## NiSi2 (Fm-3m), La migration by the vacancy mechanism, on Si's site, paired with a vacancy of Si, rich limits set by the pure elements or spontaneous vacancies, ignoring other compounds
PBEsol on r2SCAN geometries results
remark: the same calculation in r2SCAN missed its lab check; an upper bound; diffusion in real samples may be far faster
activation energy of diffusion with equilibrium vacancies (Ni-rich): -1.02 eV
activation energy of diffusion with equilibrium vacancies (Si-rich): -0.34 eV

## TaN (P-62m), Ge migration by the vacancy mechanism, on Ta's site, paired with a vacancy of Ta, rich limits set by the pure elements or spontaneous vacancies, ignoring other compounds
DFT (r2SCAN) results
remark: this method missed its lab check; may not be converged with the cell's size; a structure wasn't relaxed in its final electronic state; diffusion in real samples may be far faster
activation energy of diffusion with equilibrium vacancies (Ta-rich): 7.07 eV
activation energy of diffusion with equilibrium vacancies (N-rich): 4.37 eV

## Ti₂AlC (P6₃/mmc, hexagonal), vacancy-mediated migration of K, on the Al sublattice, in a pair with one Al vacancy
optB86b-vdW on r2SCAN geometries results
remark: the same calculation in r2SCAN missed its lab check; a structure wasn't relaxed in its final electronic state; diffusion in real samples may be far faster
activation energy of diffusion with equilibrium vacancies (against bulk Al): 3.49 eV

## TiSi (Pnma, orthorhombic), vacancy-mediated migration of Rh, on the Si site, paired with a V_Si, axes b < c < a, rich limits from the pure elements or spontaneous vacancy formation, competing phases ignored
optB86b-vdW on r2SCAN geometries results
remark: the same calculation in r2SCAN missed its lab check; an upper bound; diffusion in real samples may be far faster
activation energy of diffusion with equilibrium vacancies (Ti-rich): 3.09 eV
activation energy of diffusion with equilibrium vacancies (Si-rich): 4.64 eV

## Ni₂Al₃ (P3̄m1, trigonal), vacancy-mediated migration of Ge, substitutional on the Al site, paired with an Al vacancy, chemical potentials limited by the elemental phases or spontaneous vacancy formation, competing compounds neglected
DFT (r2SCAN) results
remark: this method missed its lab check; an upper bound; diffusion in real samples may be far faster
activation energy of diffusion with equilibrium vacancies (Ni-rich): 2.85 eV
activation energy of diffusion with equilibrium vacancies (Al-rich): 3.91 eV

## ZrC (Fm3̄m, cubic), vacancy-mediated migration of In, substitutional on the C site, paired with a C vacancy, chemical potentials limited by the elemental phases or spontaneous vacancy formation, competing compounds neglected
DFT (r2SCAN) results
remark: this method missed its lab check; diffusion in real samples may be far faster
activation energy of diffusion with equilibrium vacancies (Zr-rich): 3.31 eV
activation energy of diffusion with equilibrium vacancies (C-rich): 4.45 eV

## VN (P6̄m2, hexagonal), vacancy-mediated migration of Zn, substitutional on the V site, paired with a V vacancy, chemical potentials limited by the elemental phases or spontaneous vacancy formation, competing compounds neglected
PBEsol on r2SCAN geometries results
remark: the same calculation in r2SCAN missed its lab check; a structure wasn't relaxed in its final electronic state; diffusion in real samples may be far faster
activation energy of diffusion with equilibrium vacancies (V-rich): 7.06 eV
activation energy of diffusion with equilibrium vacancies (N-rich): 4.31 eV

## Re (P6₃/mmc, hexagonal), vacancy-mediated migration of Pt, on the Re sublattice, in a pair with one Re vacancy
PBEsol on r2SCAN geometries results
remark: the same calculation in r2SCAN missed its lab check on differences between solutes
activation energy of diffusion with equilibrium vacancies: 5.70 eV
activation energy of diffusion at a fixed vacancy concentration: 2.20 eV